* Cd₂Ni(BF₄)₂F₆ (space group #147): r2SCAN+rVV10 magnetic moment 0.0 μB/atom
* Hf₁₂Re₅Os₄Au₅ (space group #123): DFT-r2SCAN magnetic moment 0.0 μB/atom
* Tb5ZrN6 (space group C2/m): DFT-r2SCAN (remark: 4f moments left out) magnetic moment 0.0 μB/atom
* Mg₂₉Ga₂Te₃₂ (space group #111): r2SCAN+rVV10 magnetic moment 0.0 μB/atom
* SrNb₂Se₄ (space group #60): r2SCAN+rVV10 magnetic moment 0.0 μB/atom
* SbAs₇O₂₀ (space group #1): r2SCAN+rVV10 magnetic moment 0.0 μB/atom
* Li₂ZnSiS₄ (space group #7): DFT-r2SCAN magnetic moment 0.0 μB/atom
* Hf₆C₅Sb₂ (space group #166): r2SCAN+rVV10 magnetic moment 0.0 μB/atom
* K3H(CO3) (space group R-3c): r2SCAN+rVV10 magnetic moment 0.0 μB/atom
* Sc₂Zr₇N₁₀ (space group #12): DFT-r2SCAN magnetic moment 0.0 μB/atom
* Mg₂GeSe₄ (space group #82): r2SCAN+rVV10 magnetic moment 0.0 μB/atom
* Re₇MnB₁₆ (space group #187): DFT-r2SCAN magnetic moment 0.0 μB/atom
* W₂Se₃S (space group #8): DFT-r2SCAN magnetic moment 0.0 μB/atom
* Y₃ZnPO₃F₂ (space group #166): DFT-r2SCAN magnetic moment 0.0 μB/atom
* BiMn₃(IO₃)(SeO₃)₇ (space group #1): DFT-r2SCAN magnetic moment 0.0 μB/atom
* WGe (space group #198): DFT-r2SCAN magnetic moment 0.0 μB/atom
* Bi2SnS4 (space group R-3m): DFT-r2SCAN magnetic moment 0.0 μB/atom
* Ba₆SrCuSn₈O₂₄ (space group #38): DFT-PBEsol (remark: the magnetic order is undecided) magnetic moment 0.0 μB/atom
* Ni4O(OH)4F2 (space group P4/mbm): r2SCAN+U magnetic moment 0.0 μB/atom
* KTiO2 (space group R-3m): DFT-r2SCAN (remark: the magnetic order is undecided) magnetic moment 0.0 μB/atom
* Nd3CuSiS7 (space group P63): DFT-r2SCAN (remark: 4f moments left out) magnetic moment 0.0 μB/atom
* Ca₂PtAsTe (space group #194): DFT-r2SCAN magnetic moment 0.0 μB/atom
* ZrTaO₄ (space group #14): DFT-r2SCAN (remark: the magnetic order is undecided) magnetic moment 0.1 μB/atom
* B2 potassium iodide: r2SCAN+rVV10 magnetic moment 0.0 μB/atom